We ran PBEsol on Pb3Sn2SSe4(11-20) surface [R3m, No. 160] (6.4 Å film) and found that its electron affinity is 4.04 eV.

We ran PBE on O_N (site 4 of 6) in GaAl5N6 [Cm, No. 8] (5.56% O) and found that its lattice constant a is 11.55 Å, its lattice constant b is 3.154 Å, its lattice constant c is 7.469 Å, its mean distance from the doped site to its 4 nearest neighbours is 1.981 Å and its change in volume per atom is 1.306 %.